DFT results

Task: estimate the r2SCAN on r2SCAN+rVV10 geometries result for a surface Y atom (bonded to 4 O and 2 F; 1.0 Å below the surface's top heavy atom; one of 3 alike) of bixbyite-phase Y$_{2}$O$_{3}$ (111) surface after fluorination (3.1 × 10¹⁴ bridging F atoms/cm²).
Answer: Bader charge of Y (ground state) 2.25 e and Bader charge of Y (with the core hole, counting its charge) 2.57 e